DFT results

Ba3Zn2Sb4 [C2/m] was studied in r²SCAN+rVV10, where its interband ε2 (3 eV) equals 15 and its interband ε2 (5 eV) equals 7.2.
Within DFT (r2SCAN), Y2FeCoSi2 [P-4m2] is found to have an interband ε2 (0.5 eV) of 32, an interband ε2 (0.75 eV) of 37, an interband ε2 (1 eV) of 31, an interband ε2 (1.25 eV) of 22, an interband ε2 (1.5 eV) of 19 and an interband ε2 (2 eV) of 11.
Within DFT (r2SCAN), indium metal [R-3m] is found to have an interband ε2 (3 eV) of 7.8 and an interband ε2 (5 eV) of 1.1.
MgNiGa [Imma] was studied in DFT (r2SCAN), where its interband ε2 (3 eV) equals 15 and its interband ε2 (5 eV) equals 7.5.
Pd3VSe4 [P-43m] was studied in r²SCAN+rVV10, where its interband ε2 (3 eV) equals 13 and its interband ε2 (5 eV) equals 3.4.
Ca2Ni5Si4 [Fmmm] was studied in DFT (r2SCAN), where its interband ε2 (3 eV) equals 9.1 and its interband ε2 (5 eV) equals 7.7.
Within DFT (r2SCAN), ZrZn2Si [P4/mmm] is found to have an interband ε2 (3 eV) of 21 and an interband ε2 (5 eV) of 11.
Within DFT (r2SCAN), RhInGa [P-62m] is found to have an interband ε2 (0.5 eV) of 74, an interband ε2 (0.75 eV) of 48, an interband ε2 (1 eV) of 43, an interband ε2 (1.25 eV) of 36, an interband ε2 (1.5 eV) of 32 and an interband ε2 (2 eV) of 17.